Computed values

Within r2SCAN+SOC, Pt3YP in P4mm is found to have a volume of 17 Å³/atom.
SnPbSc2O6 in R-3 was studied in PET-MAD-S 1.6 (machine-learned potential), where its lowest optical phonon at the zone centre (negative if imaginary) equals 38.17 cm⁻¹, its mean lattice thermal conductivity at 300 K equals 1.982 W/(m K), its lattice thermal conductivity across the c axis at 300 K equals 2.090 W/(m K), its lattice thermal conductivity along the c axis at 300 K equals 1.764 W/(m K) and its mean lattice thermal conductivity at 300 K with a single isotope of each element equals 1.983 W/(m K).